First-principles data

When the conversion of Mo(O)2(OH)(OMo(O)2(OH)) and H2O into 2 Mo(O)2(OH)2 in water (pure water as a continuum only, non-dissociated solutes at 1 mol/L) is calculated with LC-ωPBE-D3(BJ)/SMD//B3LYP-D4 (remark: checked against only a few measurements), the Gibbs energy of reaction at 25 °C is 6.6 kJ/mol. When the reaction O-H* + BCl3 → O-BCl2* + HCl (first ligand exchange) on a-InGaZnO4 (6.9 OH/nm²) (calculated in a cell of 1.16 square nanometers) is calculated with HSE06-D3(BJ)//r²SCAN+rVV10 (remark: not checked against measurements; includes a rearrangement of the surface; one patch of a glass that a learned potential made; other bonds change too), the adsorption energy before reaction (negative if bound) is -2.44 eV. We ran DD-RSH-CAM on an Al dopant on a Hf site in 1T-hafnium disulfide (remark: a lower state may be missing; a further charge may be stable; this method missed its lab check) and found that its highest stable charge is 1 e and its lowest stable charge is -1 e. We ran ωB97M-V//ωB97X-D3(BJ) on the gas-phase dissociation Zn(NHtBu)2⁻ → Zn(NHtBu)⁻ + NHtBu (remark: not checked against measurements; the ion is at best metastable) and found that its dissociation energy at 0 K is 1.95 eV. When HfCl4 adsorbed on chlorinated monoclinic HfO2(-111), with 2.3 terminal Cl and 6.9 bridging Cl per nm² (1.31 nm² cell) is calculated with transition-state theory on rev-vdW-DF2//r²SCAN+rVV10 (remark: not checked against measurements; includes the strain of a crowded layer), the log10 of the rate constant of molecular desorption in s⁻¹ (150 °C) is 12.3. We ran PBEsol on HSE06 geometries on a complex of a Ga monovacancy and F at an interstitial site in α-gallium nitride (charge -1, spin 1/2, about C1 symmetry, nucleus: F with 1 N at 1.44 Å, part of the defect, 2.51 Å from the atom with the most spin) (remark: in a test radical the isotropic part was over 25% off the all-electron value) and found that its isotropic ¹⁹F hyperfine coupling a is -59.7 MHz and its axial ¹⁹F hyperfine coupling b (A∥ = a + 2b) is 61.7 MHz. We ran DLPNO-CCSD(T)/CBS//B3LYP-D4 plus ωB97M-V/SMD solvation on the breaking of the Si-N bond by HF2⁻(aq) in SiN_x modeled as the cluster Si(NH2)2F-NHSiH3 (no further explicit waters, etchant at 1 mol/L, associative path) (remark: this method missed its lab check; probably overstates the barrier, as another protonated group would leave first; with so few waters the separated reactants lie too high, so the etchant seems too reactive; ωB97M-V's Si-N barriers are far below those from measured etch rates) and found that its Gibbs energy barrier at 25 °C (largest rise from the reactants or any minimum reached first, even off the path) is 47.1 kJ/mol and its log10 of the Eyring rate per bond in s⁻¹ (25 °C, 1 mol/L of etchant) is 4.5. We ran DFT-r2SCAN on ZnO (space group P63mc) with 2.08% Al occupancy of the Zn sites (8.8×10²⁰ Al atoms per cm³) (without spin-orbit coupling, periodic arrangement of neutral dopant atoms, undoped bulk r2SCAN cell dimensions) (remark: the same calculation in HSE06 missed its lab check) and found that its computed change in the band gap on doping (between the host-like band edges) is -0.002 eV. We ran DFT (LDA) on RP-phase Ca3Ti2O7 (Cmc21, zero stress, ideal RP cell axes, a ≤ b) (remark: not checked against measurements; the cell is polar, so this may be a frozen ferroelectric's response) and found that its ionic polarization from formal charges is 12.8 μC/cm². We ran transition-state theory on rev-vdW-DF2//r²SCAN+rVV10 on the reaction Hf(NMe2)4 → Hf(NMe2)3* + NMe2* (Hf(NMe2)4 = tetrakis(dimethylamido)hafnium) at a full inhibitor layer of butanoic acid (bound by nPrCOOH → C4H7O2* + ½ H2; 6.3 per nm²), less one molecule per cell, on clean (0001) surface of ruthenium (cell footprint 1.57 nm², gas pressure set to 10 Pa) (remark: not checked against measurements; from a constrained structure, not a true saddle; the final products' energy is unknown; with estimated vibrations) and found that its log10 of the net rate per site in s⁻¹, ignoring competing reactions (150 °C) is -60.4, its log10 of the net rate per site in s⁻¹, ignoring competing reactions (250 °C) is -50.1 and its log10 of the net rate per site in s⁻¹, ignoring competing reactions (350 °C) is -43.1. We ran ωB97M-V//ωB97X-D3(BJ) on the reaction MoI4(g) → MoI3(g) + I(g) (remark: not checked against measurements) and found that its bond dissociation energy at 0 K is 2.02 eV. We ran DFT-r2SCAN on an O atom (bonded to 2 In, 1 Ga and 1 Zn; 2.44 Å from the defect) at interstitial H (charge -1; as H on metal; nearest metals Zn at 1.8 Å, In at 2.0 Å, In at 2.1 Å, Zn at 3.2 Å and In at 3.3 Å) in amorphous In-Ga-Zn-O (In:Ga:Zn = 10:1:1) (remark: not checked against measurements; a learned potential made the glass; usually not the lowest form at this charge; without the cell's charged background, about 0.2 eV higher per unit of positive charge; with the core hole its sign may differ) and found that its initial-state O 1s binding-energy shift (relative to its element's mean in the defect-free film) is 0.08 eV and its initial-state O 1s binding-energy shift (relative to the same atom without the defect) is -0.24 eV. We ran scalar-relativistic r²SCAN on an isolated system of one neutral xenon atom and one neutral thallium atom (b = 0 trajectory on the lowest electronic state found, as a function of relative translational energy) (remark: not checked against measurements; lacks spin-orbit coupling, which matters here) and found that its distance of closest approach (at 1 eV) is 2.662 Å, its distance of closest approach (at 3 eV) is 2.353 Å, its distance of closest approach (at 10 eV) is 1.988 Å, its distance of closest approach (at 30 eV) is 1.659 Å and its distance of closest approach (at 100 eV) is 1.324 Å. When the gas-phase dissociative ionization e⁻ + NiOF → NiF⁺ + O + 2 e⁻ is calculated with r²SCAN-D4//ωB97X-D3(BJ) (remark: not checked against measurements), the thermochemical threshold energy at 0 K is 13.78 eV. We ran ωB97M-V//r²SCAN+rVV10 on GaMe3 adsorbed on bare Si(100), with buckled dimers (p(2×2)) (associative (non-dissociative) adsorption at 0.85 nm⁻²) (remark: the same calculation in r2SCAN+rVV10 missed its lab check; at best metastable, as a reacted form is lower in r2SCAN+rVV10) and found that its adsorption energy (negative if bound) is -0.52 eV. We ran optB88-vdW on rev-vdW-DF2 geometries on an ordered monolayer of the phosphonic acid C12H11O3P (R-PO(OH)2 → RPO3H* + ½ H2, R = biphenyl-4-yl) on bare TiN(100) (4.48 molecules per nm², 2 per cell) (remark: not checked against measurements; noisy by about 0.05 eV) and found that its work function of the uncoated surface is 3.18 eV. When the gas-phase reaction In(acnac) → In + acnac (acnac: 4-methylamino-3-penten-2-onato) is calculated with ωB97M-V//PBE0-D3(BJ) (remark: not checked against measurements; spin-orbit coupling is treated only roughly), the bond dissociation enthalpy at 298 K is 342.7 kJ/mol, the Gibbs energy of reaction at 298 K and 1 bar is 300 kJ/mol, the Gibbs energy of reaction at 500 K and 1 bar is 271 kJ/mol and the Gibbs energy of reaction at 700 K and 1 bar is 243 kJ/mol. When Sn(NMe2)4 adsorbed on Ge(100)-(2×1), with one Cl on each dimer atom (coverage 0.78 per nm², reacted: split into SnC6H18N3Cl (with Cl from the surface, unbound) and C2H6N (on Ge), 1 Sn-N bond opened) is calculated with HSE06-D3//r²SCAN+rVV10 (remark: not checked against measurements; other products may be lower), the reactive adsorption energy from the gas (negative if exothermic) is -1.23 eV. When the electron-attachment-induced cleavage of vapor-phase HSO2 into neutral S(O)H and the atomic oxygen anion is calculated with CCSD(T)//ωB97X-D3(BJ) (remark: not checked against measurements), the thermochemical threshold energy at 0 K is 2.35 eV. We ran DD-RSH-CAM on Er on Al's site in α-Al2O3 in R-3c (remark: the host's gap may be too wide; the carriers may be the host's own; 4f levels left out) and found that its transition level above valence band (+1/0) is 1.74 eV, its transition level below conduction band (+1/0) is 8.24 eV, its transition level above valence band (0/-2) is 9.48 eV and its transition level below conduction band (0/-2) is 0.50 eV. We ran r²SCAN on r²SCAN+rVV10 geometries on the reaction Si-O + H2 → Si-H + H-O of one molecule with one Si-O bond in fluorosilicate glass (SiOF) with 7% F (modelled as Si36F8O68) (at one 1.62 Å bond picked for a low transition state, with the attacked Si bonded to 1 F and 3 O, and the leaving O to 2 Si at an angle of 122° to the bond) (remark: not checked against measurements; the glass is a bond-switching model) and found that its energy of the molecule beside the bond before it reacts (relative to the free gas and the empty glass) is 0.02 eV. When an O atom (bonded to 1 C at 1.39 Å, 1 Al at 1.99 Å and 1 Ga at 2.18 Å; bonded to the added C; 0.2 Å into the amorphous InGaZnO4 from the interface) at C on O's site with added H (charge +3; 0.3 Å into the amorphous InGaZnO4 from the interface) in a stack of a-Al2O3-coated a-InGaZnO4 is calculated with r²SCAN ΔSCF on HSE06 geometries (remark: atoms' shifts narrowly missed their lab check; one small model of the interface; includes a wider rearrangement of the stack; atoms move off their sites; a lower structure may be missing), the core-level O 1s binding-energy shift (relative to the same atom without the defect) is 1.37 eV. We ran rev-vdW-DF2//r²SCAN+rVV10 on the reaction MoCl5 → MoCl4* + Cl* at a full inhibitor layer of bis(dimethylamino)dimethylsilane (bound by SiMe2(NMe2)2 + H* → SiC4H12N* + C2H7N; 2.0 per nm²) on amorphous TiO2 with 4.1 OH per nm² (1.46 nm² cell) (remark: not checked against measurements; in the adsorbed product the ligand only bridges to the surface; one patch of a glass that a learned potential made) and found that its reaction energy (from the separated reactants to the adsorbed products) is -0.54 eV. We ran DD-PBE0 on HSE06 geometries on an As dopant on a N site in wurtzite aluminum nitride (charge +3, spin 1/2, about C1 symmetry, nucleus: Al with 3 N at 1.82 to 1.85 Å and 1 As at 2.51 Å, 2.51 Å from the atom with the most spin) and found that its quadrupole coupling eQVzz/h of ²⁷Al is 21.6 MHz and its net spin on the atom (in its Voronoi cell) is 0.055 electrons.